In3Te2S (P-3m1, #164), +1.5% biaxial strain parallel to (0001), zero out-of-plane strain; DFT-PBE; electronic density of states near the Fermi level (within about 0.2 eV): 0.464 states/eV per atom; ΔE vs. the undeformed cell: 3.761 meV atom⁻¹; average of the two in-plane principal stresses (tension taken as positive): 1.336 GPa
PdFe2Mn (Pmmm, #47), cell parameters taken from MnFe2Ni; LDA (VWN); electronic density of states near the Fermi level (within about 0.2 eV): 1.686 states/eV per atom; Fermi-surface average of v_F: 2.462 10⁵ m/s; highest spin magnetic moment among all atomic sites: 0.000 μ_B
AlNi6Pd (P4/mmm, #123), ε_biax = +0.8% in the (001) plane; DFT-PBEsol; electronic density of states near the Fermi level (within about 0.2 eV): 1.293 states/eV per atom; spin polarization near E_F: -58.80 %; highest spin magnetic moment among all atomic sites: 0.518 μ_B; ΔE vs. the undeformed cell: 0.802 meV atom⁻¹; average of the two in-plane principal stresses (tension taken as positive): 1.704 GPa
Al2GaP3 (P3m1, #156), ε_biax = -0.5% in the (11-20) plane; DFT-r2SCAN; calculated smallest direct gap: 2.525 eV
TiGeO4 (Cmmm, #65), cell parameters taken from SnGeO4; DFT-PBEsol (remark: without LO-TO splitting); top zone-centre optical mode: 679 cm-1
SnSeTe, 2D sheet, biaxially strained in plane by +2.4%; DFT (LDA); lowest optical-branch frequency at the BZ center (negative for an imaginary mode): 82.30 cm-1
WRb2Cl6 (Fm-3m, #225), cell parameters taken from Rb2WBr6; PET-OMat-S (machine-learned potential); bulk modulus B_0: 4 GPa
ZrHfO4 (Cmmm, #65), +3% [100] uniaxial strain, lateral dimensions fixed; WC; calculated smallest direct gap: 3.488 eV
MoWNb2 (P2/m, #10), -3.6% biaxial strain parallel to (100), zero out-of-plane strain; DFT (LDA); average distance from each atom to its closest neighbor: 2.649 Å; smallest first-neighbour distance of tungsten: 2.657 Å; largest W–ligand distance in the first coordination shell: 2.744 Å
GaInAsSb (Pmm2, #25); PBE+D4; atomic volume: 29 A^3/atom
Ga2CS (R3m, #160); vdW-DF2 (remark: without LO-TO splitting); top zone-centre optical mode: 542 cm-1
BiAuSe4 (P2/m, #10); DFT-PBEsol; electronic density of states near the Fermi level (within about 0.2 eV): 0.186 states/eV per atom
AgLi3Nd2 (R-3m, #166), uniaxial strain ε = +2% along [0001]; PET-OMat-S (machine-learned potential); ΔE vs. the undeformed cell: 0.978 meV atom⁻¹; σ (uniaxial, tension positive): 0.642 GPa
Ni5Au2 (C2/m); MACE-MPA-0 (machine-learned potential); VRH shear modulus G: 58.41 GPa; aggregate Young's modulus Y (VRH): 156.7 GPa
NbWMoSi6 (Imm2), at 8 GPa; DFT-r2SCAN; atomic volume: 13 A^3/atom
MoSnTe4 (P2/m, #10); SCAN; electronic density of states near the Fermi level (within about 0.2 eV): 0.611 states/eV per atom